DFT results

When Ba2Cu2IrO6 (No. 166) is calculated with r2SCAN meta-GGA, the volume is 14.2 Å³ per atom.